DFT results

formula & space group & case & theory & remark & result & observed \\
\hline
tetragonal SnGeO$_4$ & I4$_1$md, No. 109 & - & PET-OMat-S (machine-learned potential) & - & mean atomic volume 11.2 A^3/atom & - \\
monoclinic Mg$_4$Ca$_2$Te$_3$S$_3$ & C2/m, No. 12 & - & LDA & - & mean atomic volume 22.9 A^3/atom & - \\
orthorhombic SnTiS$_2$Se$_2$ & Imm2, No. 44 & - & GGA-PBEsol & - & bulk modulus 36 GPa & - \\
tetragonal SbGaO$_2$S & P4mm, No. 99 & - & MACE-MPA-0 (machine-learned potential) & - & mean atomic volume 15.9 A^3/atom & - \\
rhombohedral Ti$_2$BTe & R$\bar{3}$m, No. 166 & at the lattice parameters of Hf$_2$BTe & PET-OMat-S (machine-learned potential) & - & lowest zone-center optical phonon frequency (negative if imaginary) 79.93 1/cm & - \\
trigonal ZnCdTe$_2$ & P3m1, No. 156 & - & GW (G0W0@HSE06) & - & calculated minimum vertical band gap 1.972 eV & - \\
monoclinic Al$_2$Ag$_2$Mg & C2/m, No. 12 & biaxially strained by +3.6% in the (001) plane & PET-MAD-S 1.6 (machine-learned potential) & - & lowest zone-center optical phonon frequency (negative if imaginary) 66.63 1/cm & - \\
monoclinic Ge$_2$BiSbSe$_5$ & Cm, No. 8 & +0.5% strain applied along the [100] axis & HSE & - & calculated minimum vertical band gap 0.572 eV; elastic strain energy 0.089 meV atom⁻¹; axial stress under uniaxial loading (tensile positive) 0.233 GPa & - \\
orthorhombic ZnCd$_2$CaO$_4$ & Imma, No. 74 & - & LDA & doubtful & hole effective mass m$_h$* harmonically averaged over directions 0.774 mₑ & - \\
trigonal Zn$_3$Cd$_2$SnTe$_6$ & P3m1, No. 156 & - & r²SCAN & - & hole effective mass m$_h$* harmonically averaged over directions 0.570 mₑ & - \\
rhombohedral Ag$_4$SrP$_2$ & R$\bar{3}$m, No. 166 & - & GGA-PBEsol & - & single-crystal elastic constant C33 104.1 GPa; single-crystal elastic constant C44 26.08 GPa; Hill-averaged Poisson ratio 0.353; polycrystalline longitudinal elastic wave velocity v$_l$ 3.939 km/s; S-wave velocity of the polycrystalline material 1.877 km/s; Debye characteristic temperature from elastic data 235.5 K & - \\
hexagonal CdHgSSe & P6$_3$mc, No. 186 & - & PET-OMat-S (machine-learned potential) & without LO-TO splitting & maximum zone-center phonon frequency (no LO-TO splitting) 261 1/cm & - \\
hexagonal Mo$_3$Ti$_3$Ge$_2$Si & P$\bar{6}$2m, No. 189 & - & LDA & - & lowest zone-center optical phonon frequency (negative if imaginary) 125.8 1/cm & - \\
tetragonal BiY$_2$O$_2$ & I4/mmm, No. 139 & +4.5% strain applied along the [100] axis & HSE & - & density of states within about 0.2 eV of the Fermi energy 0.117 states/eV per atom; axial stress under uniaxial loading (tensile positive) 4.347 GPa & - \\
trigonal barium disilicide & P$\bar{3}$m1, No. 164 & -1.2% strain applied along the [0001] axis & HSE & - & calculated band gap E$_g$ 0.00 eV & unstrained BaSi2 (orthorhombic, BaSi2 type, Pnma): band gap = 1.3 eV (300 K, indirect; one of two listed values) \\
tetragonal CdRb$_2$GeSe$_4$ & I$\bar{4}$2m, No. 121 & - & r²SCAN & - & static dielectric constant ε$_0$ 8.1 & - \\